Simulation summary

* α-quartz GeO<sub>2</sub> [P3<sub>1</sub>21, #152], Bi<sub>Ge</sub>: r2SCAN with HSE06 band edges (remark: this method missed its lab check) highest stable charge 1 e, lowest stable charge -1 e
* Nb in place of one Si atom in the top plane of the Si-terminated TaSi2(10-12) surface: RPBE on rescaled rev-vdW-DF2 geometries (remark: the same calculation in rev-vdW-DF2 missed its lab check on pure metals) substitution energy (Nb taken from solid Nb, Si returned to solid Si) 1.70 eV, segregation energy (from the like site 4.2 Å deep, negative if this site is favored) -0.10 eV
* W [Pm-3n, #223], vacancy-mediated migration of Li, W-site substitutional–vacancy pair, vacancy also on the W site: RPBE on r2SCAN geometries (remark: the same calculation in r2SCAN missed its lab check on differences between solutes) activation energy of diffusion with equilibrium vacancies 5.76 eV, activation energy of diffusion at a fixed vacancy concentration 2.30 eV
* Fe_2/GaN(10-10) (clean surface), lowest total energy among the structures sampled, no cluster-surface reaction: HSE06+D3(BJ)//r2SCAN+rVV10 (remark: the same calculation in r2SCAN+rVV10 missed its lab check) binding energy per atom against free atoms (positive if bound) 2.40 eV
* Al(CH<sub>3</sub>)<sub>2</sub> adsorbed on the Al-terminated Al<sub>3</sub>Ta(110) surface precovered with 17.2 Al atoms/nm², 1.4 nm² of surface per periodic cell: r2SCAN+rVV10//rev-vdW-DF2 (remark: the same calculation in rev-vdW-DF2 missed its lab check on clean surfaces) formation energy (against Al(s), CH4(g) and H2(g)) 0.67 eV, change in adsorption energy from the clean surface (positive if weaker) -0.05 eV
* VN [P-6m2, #187], vacancy-mediated migration of Ag, substitutional on the V site, paired with a V vacancy, chemical potentials limited by the elemental phases or spontaneous vacancy formation, competing compounds neglected: optB86b-vdW on r2SCAN geometries (remark: the same calculation in r2SCAN missed its lab check; a structure wasn't relaxed in its final electronic state; diffusion in real samples may be far faster) activation energy of diffusion with equilibrium vacancies (V-rich) 7.03 eV, activation energy of diffusion with equilibrium vacancies (N-rich) 4.30 eV
* clean (001) face of HfO<sub>2</sub> in the monoclinic phase, O atom (bonded to Ru, and to O and Hf of the surface) of intact adsorbed RuO4, coverage = 0.95/nm2: r2SCAN ΔSCF on r2SCAN+rVV10 geometries (remark: not checked against measurements; the surface is metastable, as it has a lower form; a bond of the surface opens) initial-state part of the O 1s shift (relative to O bonded to Ru in gaseous RuO4) 1.26 eV
* unfunctionalized (0001) face of hexagonal La<sub>2</sub>O<sub>3</sub>, Cl atom (bonded to 3 La of the surface) of reacted SiCl4 (split into Cl3Si (on La and O) and Cl (on La)), coverage = 0.83/nm2: r2SCAN on r2SCAN+rVV10 geometries (remark: other products may be lower; a little less sure, as it converged slowly) Bader charge of Cl (with the core hole, counting its charge) 0.01 e, adsorbate's gain of Bader electrons with the core hole (which overstates the charge transfer) 0.19
* amorphous 1:1:2 indium-gallium-zinc oxide, O atom (neighbours Zn at 1.92 Å (which has 4 O), Zn at 2.01 Å (3 O), Zn at 2.07 Å (4 O), Zn at 2.13 Å (4 O); 2.49 Å from the defect) at an O vacancy (charge 0; the missing O was bonded to 1 In and 3 Zn; nearest metals In at 1.6 Å, Zn at 1.8 Å, Zn at 2.3 Å, Zn at 2.4 Å and Ga at 3.6 Å): LAK with a full core hole on r2SCAN geometries (remark: such values missed their lab check; a learned potential made the glass) shift of the onset of the O K-edge absorption (relative to the same atom without the defect) -0.01 eV, shift of the centroid of the O K-edge absorption (relative to the same atom without the defect) -0.34 eV
* C-type Y<sub>2</sub>O<sub>3</sub>, N<sub>O</sub>-Si<sub>Y</sub> associate, net charge +2, at the Y lattice position having 6 O atoms 2.25 to 2.33 Å away: r2SCAN (remark: such values missed their lab check) initial-state O 1s binding-energy shift from the perfect crystal (one atom 2.0 Å from the defect's centre) 2.39 eV, initial-state O 1s binding-energy shift from the perfect crystal (one atom 2.4 Å from the defect's centre) 1.43 eV, initial-state O 1s binding-energy shift from the perfect crystal (one atom 2.6 Å from the defect's centre) 1.23 eV, initial-state O 1s binding-energy shift from the perfect crystal (one atom 2.7 Å from the defect's centre) 1.25 eV, initial-state O 1s binding-energy shift from the perfect crystal (one atom 2.9 Å from the defect's centre) -0.07 eV, initial-state O 1s binding-energy shift from the perfect crystal (one atom 3.4 Å from the defect's centre) 0.47 eV
* MoOCl2 adsorbed on Si-terminated Mo3Si(110) precovered with 17.7 Si per nm², 1.35 nm² cell: r2SCAN+rVV10//rev-vdW-DF2 (remark: the same calculation in rev-vdW-DF2 missed its lab check on clean surfaces; the search may have missed a lower arrangement of the layer) adsorption energy (negative if bound) -3.57 eV
* TaN [P-6m2], P migration by the interstitial mechanism, at rest P takes a site of N and pushes that atom out, in the fastest direction, within the (001) plane, under 1 bar of P2, as if the solution stayed dilute and no compound formed: r2SCAN + harmonic transition-state theory (remark: not checked against measurements; the small cell strains the interstitial, raising its energy; the small cell strains the saddle, raising its energy; a lower path may have been missed) log10 of the permeability in atoms/(m s) (100 °C) -120.1, log10 of the permeability in atoms/(m s) (400 °C) -58.6, log10 of the permeability in atoms/(m s) (800 °C) -30.2
* Sn at the grain boundary of a Σ5 (001) twist bicrystal of fcc Rh, solute coverage of 1.38 nm⁻²: RPBE (remark: the same calculation in r2SCAN missed its lab check) segregation energy from its most stable site in bulk Rh (negative if bound) (most stable site) -0.52 eV
* tetragonal (P42/nmc) ZrO2 with Sr on 3.12% of the cation sites and Nb on 6.25% of the cation sites, stress-free, one quasi-random Zr29Nb2SrO64 cell: HSE06 on r2SCAN+rVV10 geometries (remark: not checked against measurements) theoretical band gap (counting any defect levels) 4.98 eV
* amorphous 5:1:6 indium-gallium-zinc oxide, O atom (bonded to 2 In and 2 Zn; 3.46 Å from the defect) at an O vacancy (charge +2; the missing O was bonded to 4 Zn; nearest metals Zn at 2.5 Å, Zn at 2.6 Å, Zn at 2.6 Å, Zn at 2.9 Å and Zn at 3.0 Å): HSE06 on r2SCAN geometries (remark: such values missed their lab check; a learned potential made the glass) quadrupole coupling C_Q of ¹⁷O 4.16 MHz
* the gas-phase protolysis HfCl4 + HN(CH3)2 → Hf(N(CH3)2)Cl3 + HCl: ωB97M-V//ωB97X-D3(BJ) Eckart tunneling factor at the highest transition state (100 °C) 1, Eckart tunneling factor at the highest transition state (200 °C) 1, Eckart tunneling factor at the highest transition state (300 °C) 1, Eckart tunneling factor at the highest transition state (400 °C) 1
* amorphous 2:1:2 indium-gallium-zinc oxide, O atom (of a hydroxyl; neighbours Zn at 1.93 Å (which has 4 O), Zn at 1.96 Å (4 O); H at 0.985 Å; 0.99 Å from the defect) at interstitial H (charge -1; as a hydroxyl; nearest metals Zn at 2.4 Å, In at 2.5 Å, Zn at 2.6 Å, Zn at 3.0 Å and In at 3.0 Å): LAK ΔSCF on r2SCAN geometries (remark: a learned potential made the glass; it may ionize in a larger cell; metals trap two of the electrons, and in HSE06 such forms are almost never as stable as charge +1; includes a lasting rearrangement of the glass; without the cell's charged background, about 0.2 eV higher per unit of positive charge) core-level O 1s binding-energy shift (relative to its element's mean in the defect-free film) 0.96 eV
* HfZrO4 [Pc], Sb on Hf's site, net spin 0 μB at charge -3 and 1 μB at charge -4, in a metastable form at charge -4: DD-r2SCAN (remark: one charge is never the lowest (negative U); the same atoms are lower as another defect; such values missed their lab check) relaxation energy (charge -3, from the geometry of charge -4) 1.61 eV, Huang Rhys factor (charge -3, from the geometry of charge -4) 52, effective phonon energy (charge -3, along the -3/-4 configuration coordinate) 27 meV, effective phonon energy (charge -4, along the -3/-4 configuration coordinate) 26 meV
* sapphire (Al<sub>2</sub>O<sub>3</sub>), Cl<sub>O</sub>-F<sub>O</sub> associate, charge -1, spin 1/2, about C1 symmetry, nucleus: Al with 1 F at 1.80 Å, 2 O at 1.87 to 1.94 Å and 1 Cl at 2.43 Å, part of the defect and with the most spin: PBEsol on HSE06 geometries (remark: this charge is never the stable one; the isotropic part lacks core polarization) isotropic ²⁷Al hyperfine coupling a 15.0 MHz, axial ²⁷Al hyperfine coupling b (A∥ = a + 2b) 43.5 MHz
* wurtzite ZnO, Ag<sub>Zn</sub>-Va<sub>O</sub> associate, charge +2, spin 1/2, about Cs symmetry, nucleus: Zn with 4 O at 1.96 to 2.01 Å, 3.28 Å from the atom with the most spin, mean of 2 alike: PBEsol on HSE06 geometries quadrupole coupling eQVzz/h of ⁶⁷Zn 5.94 MHz, net spin on the atom (in its Voronoi cell) 0.006 electrons
* chromium at the Σ11 (113)[1-10] symmetric tilt boundary of body-centered cubic Mo, replacing the least crowded molybdenum atom, one solute atom for every 0.99 nm²: r2SCAN (remark: this method missed its lab check) segregation energy from a substitutional site in bulk Mo (negative if bound) -0.30 eV
* monoclinic ZrO2 [P21/c], Co on Zr's site, charge +2, spin 5/2, about C1 symmetry, nucleus: O with 1 Co at 2.08 Å and 3 Zr at 2.11 to 2.23 Å, 2.08 Å from the atom with the most spin: DD-PBE0 on HSE06 geometries (remark: a lower, rearranged state exists; the ground state is unsure) isotropic ¹⁷O hyperfine coupling a -12.5 MHz, axial ¹⁷O hyperfine coupling b (A∥ = a + 2b) -3.64 MHz, quadrupole coupling eQVzz/h of ¹⁷O -2.20 MHz, net spin on the atom (in its Voronoi cell) 0.106 electrons
* amorphous In-Ga-Zn oxide (In:Ga:Zn = 3:1:2), In atom (with a share of the trapped electrons; neighbours O at 2.15, 2.21, 2.24, 2.28 and 2.40 Å; nearest metal In at 2.78 Å; 2.86 Å from the defect) at interstitial H (charge -1; as a hydroxyl; nearest metals Ga at 2.3 Å, Zn at 2.5 Å, In at 2.6 Å, In at 2.8 Å and Zn at 2.8 Å): r2SCAN (remark: such values missed their lab check, which had only other elements; a learned potential made the glass; it may ionize in a larger cell; metals trap two of the electrons, and in HSE06 such forms are almost never as stable as charge +1) quadrupole coupling C_Q of ¹¹⁵In -244 MHz, field-gradient asymmetry η 0.89
* beta-Ga2O3 [C2/m], P on O's site, on the O site with 3 Ga neighbours at a mean 1.91 Å, net spin 1 μB at charge 0 and 0 μB at charge -1: r2SCAN (remark: one charge is never the lowest (negative U)) mass-weighted displacement ΔQ between the charge states (0/-1) 3.17 amu^½ Å, largest displacement of an atom between the charge states (0/-1) 0.24 Å
* an extra Ni atom in fluorosilicate glass (SiOF) with 7% F, Fermi level at mid-gap: DD-PBE0 on r2SCAN geometries (remark: not checked against measurements; the glass is a bond-switching model) most stable charge state 1 e
* cubic GaP, Te<sub>P</sub>-Va<sub>Ga</sub> associate, charge +1, spin 3/2, about C3v symmetry, nucleus: P with 4 Ga at 2.35 to 2.38 Å, 6.68 Å from the atom with the most spin, mean of 3 alike: HSE06 (remark: the ground state is unsure; the isotropic part lacks core polarization) principal ³¹P hyperfine value (smallest in size) 3.17 MHz, principal ³¹P hyperfine value (middle in size) 3.32 MHz, principal ³¹P hyperfine value (largest in size) 7.95 MHz
* Ta<sub>2</sub>Si [I4/mcm, #140], suspended (110)-oriented film, 0.73 nm in thickness,, 7 atomic layers, Ta termination top and bottom, bulk-truncated d<sub>12</sub>(Ta–Si) = 0.75 Å, 300 K, I ∥ [1-1-1], site-projected within atomic spheres: r2SCAN share of the ballistic conductance (layer 1 from the top, Ta) 22.3 %, share of the ballistic conductance (layer 2 from the top, Si) 3.8 %, share of the ballistic conductance (layer 3 from the top, Ta) 11.4 %, share of the ballistic conductance (layer 4 from the top, Ta) 25.0 %
* RuSi [Pm-3m, #221], Pd<sub>i</sub>: r2SCAN (remark: not checked against measurements; it pushes an atom of Si off its site) solution energy (against bulk Pd) 7.53 eV
* RhAl [Pm-3m, #221], Sn<sub>Al</sub>: RPBE on r2SCAN geometries (remark: not checked against measurements) solution energy (against bulk Sn and bulk Al) 2.24 eV
* hydroxylated α-cristobalite SiO<sub>2</sub>(101) (single silanols, 4.9 OH/nm²), C atom (in a molecule with no bond to the surface; bonded to H, C and 2 Co) of intact adsorbed dicobalt hexacarbonyl tert-butylacetylene, coverage = 0.61/nm2: PBEsol ΔSCF on r2SCAN+rVV10 geometries (remark: not checked against measurements) core-level C 1s binding-energy shift (relative to C bonded to H, C and 2 Co in gaseous CCTBA) -0.53 eV
* H-covered diamond(111) with one H per top C site, ordered monolayer of the alkyne C14H26 (C-H* + R-C≡CH → C-CH=CHR*, R = dodecyl), areal density 3.65 nm⁻², 1-molecule supercell: rev-vdW-DF2 (remark: this kind of calculation missed its lab check) monolayer thickness (from the uncoated surface's top atom to the molecules', not counting H) 12.6 Å
* a bilayer of α-In2Se3-type Al2Te3 (fourfold side down) on α-In2Se3-type Al2Te3 (fourfold side up) in AcBbA AcCbA stacking, sites lettered from the bottom, anions in capitals: rev-vdW-DF2 (remark: not checked against measurements; sensitive to the choice of valence shells) energy relative to AcBbA BaAcB stacking 84.59 meV per unit cell, interlayer spacing between the facing atomic planes 4.232 Å